DFT results

Ag₄Au₂InSn (space group P3m1, #156), 2/2 SL by PET-OMAD-S (machine-learned potential) => ΔHf 0.04 eV atom⁻¹
RbKCdO2 (space group I4mm) by GGA-PBEsol => ΔHf -1.12 eV atom⁻¹
VCoSi2 (space group P4/nmm) by HSE => ΔHf -0.34 eV atom⁻¹
SrAuBi (space group P63mc) by SevenNet-0 (machine-learned potential) (remark: doubtful) => ΔHf -0.74 eV atom⁻¹